First-principles data

Ti2VMoN4 (space group Cm), +3.6% biaxial strain in the (010) plane | PBE | density of electronic states g(E) within roughly 0.2 eV on either side of the Fermi level: 0.464 states/eV per atom | E(ε) − E(0): 34.80 meV atom⁻¹ | mean biaxial stress (tension positive): 15.27 GPa
FeRhNi2 (space group #166) | PBEsol (remark: doubtful) | net magnetic moment μ: 1.15 μ_B/atom
RbCuAlN2 (space group #115) | MACE-MPA-0 (machine-learned potential) | cell volume per atom: 16.9 Å³/atom
NbReSi4 (space group #12), +1.6% biaxial strain in the (001) plane | PET-OMAD-S (machine-learned potential) | cell volume per atom: 13.9 Å³/atom
WTiO4 (space group #65) | r2SCAN | density of electronic states g(E) within roughly 0.2 eV on either side of the Fermi level: 0.592 states/eV per atom
Ti3TaAl8 (space group Imm2), +2% biaxial strain in the (010) plane, other dimensions held | PBEsol | mean nearest-neighbour distance: 2.744 Å | shortest Ta–neighbor distance in the first coordination shell: 2.756 Å | longest Ta bond length in the first coordination shell: 3.093 Å
hcp Fe | SevenNet-0 (machine-learned potential) (remark: without LO-TO splitting) | highest optical phonon frequency at Γ: 217 1/cm
SrSnHf2O6 (space group #123), at 6 GPa | HSE06@PBE | calculated band gap E_g: 4.16 eV
Ti4W2CN (space group #164) | PBEsol | density of electronic states g(E) within roughly 0.2 eV on either side of the Fermi level: 0.877 states/eV per atom
SnBiSbSe4 (space group #160) | LDA (VWN) (remark: doubtful: the gap is so narrow that the bands may be crossed or inverted) | calculated lowest direct bandgap: 0.095 eV
elpasolite Cs2LiLaCl6 (space group Fm-3m) | LDA | cell volume per atom: 27.9 Å³/atom
In5GaN6 (space group Pmm2) | MACE-MPA-0 (machine-learned potential) | cell volume per atom: 15.4 Å³/atom
HgZnAsI (space group P3m1) | revPBE+D3(BJ) (remark: doubtful: it includes the strain energy of another functional's geometry) | ΔH_f: -0.21 eV atom⁻¹
hexagonal diamond Si (space group #194), -0.5% biaxial strain in the (10-10) plane | PBE | lowest optical phonon frequency at Γ (imaginary shown as negative): 99.11 1/cm
Pb2ZrTiO6 (space group #25) | PET-OMat-S (machine-learned potential) | cell volume per atom: 14.3 Å³/atom
2H-InAs | PBEsol+D3(BJ) | lowest optical phonon frequency at Γ (imaginary shown as negative): 36.48 1/cm